Computed values

DFT-PBEsol gives CsK (space group Pm-3m) (-3% biaxial strain in the (001) plane) (remark: doubtful: the differences between the cells may be largely numerical noise or rounding; without LO-TO splitting) a highest Γ-point phonon frequency of 59 cm⁻¹.

r2SCAN+rVV10 gives CuGaF4 (space group R-3m) a theoretical VBM–CBM gap of 0.0 eV.

revTPSS gives Pb2TiReO6 (space group Fm-3m) (remark: doubtful) a DOS within ~0.2 eV of EF of 0.441 states/eV per atom.

DFT-r2SCAN predicts that GaSbPAs (space group R3m) (on the lattice of GaAlPAs) has a DOS within ~0.2 eV of EF of 0.464 states/eV per atom and a Fermi velocity averaged over the Fermi surface of 7.954 10⁵ m/s.

PET-OMAD-S (machine-learned potential) gives intermetallic ZrCuPb (space group P63/mmc) (biaxially strained by +2.4% in the (0001) plane, cell otherwise fixed) an E_strained − E_unstrained of 17.11 meV per atom and an average in-plane normal stress (+ tensile, − compressive) of 5.576 GPa.

AM05 gives InLiSeTe (space group P3m1) (remark: doubtful: it includes the strain energy of another functional's geometry) a formation enthalpy of -0.6 eV atom⁻¹.

DFT-r2SCAN predicts that C54 TiSi2 (space group Fddd) has a DOS within ~0.2 eV of EF of 0.340 states/eV per atom.

DFT (LDA) gives Ta3NbS10 (space group Pm) a formation enthalpy of -0.8 eV atom⁻¹.

DFT-PBEsol gives lead strontium fluoride (PbSr3F8) (space group C2/m) a conduction-band effective mass of 0.79 m_e.

DFT-PBEsol predicts that BST50 (BaSrTi2O6) (space group Pm) (biaxially strained by +2.4% in the (100) plane, cell otherwise fixed) has a conduction-band effective mass of 0.69 m_e.

rVV10 gives FeCd2ClBr5 (space group P3m1) ((0001) plane strained biaxially by -1.5%) an out-of-plane strain ε⊥ for the (0001) orientation of 1.379 %.

DFT-PBEsol predicts that magnesium cadmium zinc oxide (MgCd3Zn4O8) (space group Cm) has a formation enthalpy of -1.4 eV atom⁻¹.

DFT-PBE predicts that MgGa2N2 (space group R-3m) has an average volume per atom of 12 Å^3/atom.

DFT-r2SCAN predicts that MnPtNi6 (space group P4/mmm) has a total magnetic moment per atom of 1.1 μB per atom.

DFT-PBE predicts that In2GeSiO7 (space group Cm) ((010) plane strained biaxially by -1.2%) has an E_strained − E_unstrained of 2.221 meV per atom and an average in-plane normal stress (+ tensile, − compressive) of -2.067 GPa.

PET-OMat-S (machine-learned potential) gives GaInPAs (space group Pmm2) a bulk modulus of 59 GPa.